Simulation summary

indium at the [1-10] tilt Σ3 (112) symmetric coincidence-site-lattice grain boundary in BCC Mo, solute at the most compressed Mo site of the GB, 1 atom per 0.73 nm²
functional: DFT (r2SCAN)
remark: this method missed its lab check
segregation energy from a substitutional site in bulk Mo (negative if bound): 0.02 eV

silicon at the coincidence-lattice interface between the (110) face of Mo and the (001) face of TiN, solute coverage 1 atom per 0.84 nm², 12:10 coincidence cell, 26.2° rotation, TiN strained -1.9% and -4.1%
functional: DFT (PBEsol)
remark: not checked against measurements; an idealized interface, with no sites tried inside the TiN
segregation energy from a substitutional site in bulk Mo (negative if bound) (most stable site): -1.48 eV